Calculated properties

Formula  Symmetry  Case  Method  Result
Na2ThF6  No. 189  (10-10) face, film thickness 20.7 Å  HSE  EA 0.83 eV
baddeleyite (ZrO2)  -  (001) face, film thickness 10.6 Å  GGA-PBE  VBM depth below vacuum 7.12 eV